formula & space group & system & functional & calculated E_g [eV] \\
\hline
hexagonal NiSe & P63/mmc & - & GGA-PBEsol & 0.00 \\
monoclinic potassium iridium oxide (K2IrO4) & #12 & (001) face, 17.4 Å thick film & DFT-LDA & 0.00 \\
tetragonal calcium aluminum selenide (CaAl2Se4) & #97 & (100) face, 7.4 Å thick film & mTASK & 5.12 \\
K2AgAuS2 & C2/m & (100) surface, 12.1 Å film & HSE03 & 2.72 \\
cubic rubidium ruthenium iodide (Rb2RuI6) & #225 & - & GGA-PBEsol & 0.00 \\
intermetallic YZnGa3 & - & (100) surface slab, approximately 8 Å thick, with Sn on the outermost Ga sites & HSEsol & 0.00 \\
monoclinic Cs2SiH2F4(010) surface & #12 & 11.8 Å thick film & N12-SX & 5.13 \\
tetragonal hafnium iron germanide (HfFe4Ge6) & #121 & - & HISS & 0.82 \\
Mg4Ru2IrAu & C2/m & - & HSE & 0.00 \\
orthorhombic Sr4BiSbO & #63 & - & HSE & 1.49 \\
Ca4YSe5 & I4/mmm & (001) surface, 14.6 Å film & HSE & 0.00 \\
tetragonal holmium ruthenium silicide (HoRu2Si2) & #139 & - & HSE & 0.00 \\
intermetallic TaCu & - & (101) surface slab, ≈10-Å-thick layer, film plane {221} in the underlying cubic frame, outermost Cu exchanged for Ni & HSE & 0.00 \\
monoclinic hafnium zirconium tungsten carbide (HfZrW2C4) & #12 & (010) face, 4.7 Å thick film & HSE & 0.00 \\
orthorhombic intermetallic LaRhSn2(100) surface & #63 & 4.5 Å thick film & HSE & 0.00 \\
NaYTl2Cl6 & R-3 & - & HSE & 5.31 \\
V11Fe & Immm & - & HISS & 0.00 \\
Na4InBr5 & I4/m & (100) surface, 9.6 Å film & HSE & 3.64 \\
IrSnTe4 & C2/m & - & MS-PBEl & 0.00 \\
Ta5Nb3N6 & C2/m & - & HSE & 0.00 \\
potassium palladium sulfide (K2PdS2) & - & (100) surface slab, approximately 9 Å thick, with Rb on the outermost K sites & HSE12s & 0.00 \\
tetragonal magnesium yttrium sulfide (MgY2S3) & #139 & (001) face, 8.2 Å thick film & vdW-DF3-opt2 & 0.00 \\
rhombohedral sodium lanthanum chloride (Na3LaCl6) & #148 & (11-20) face, 10.5 Å thick film & HSE & 5.72 \\
orthorhombic yttrium boride (YB) & #63 & - & r²SCAN & 0.00 \\
rhombohedral niobium palladium sulfide (Nb3PdS6) & #148 & - & HSE & 0.00 \\
monoclinic sodium tantalum bromide (NaTaBr6) & #12 & 2D form, 1L nanosheet & HSE06+D3 & 3.04 \\
tetragonal intermetallic SrMg4(100) surface & #87 & 10.8 Å thick film & HSE & 0.00 \\
monoclinic titanium molybdenum silicide (Ti2Mo3Si4) & #14 & - & DFT-LDA & 0.00 \\
rhombohedral intermetallic Ta4Mo3(11-20) surface & #160 & 11.3 Å thick film & rev-vdW-DF2 & 0.00 \\
monoclinic Bi2Sb2STe5 & #10 & - & rev-vdW-DF2 & 0.00 \\
WRu3 & I4/mmm & (100) surface, 3.8 Å film & HSE & 0.00 \\
monoclinic sodium titanium oxide (Na2TiO3) & #15 & (001) face, 7.5 Å thick film & HSE12s & 5.04 \\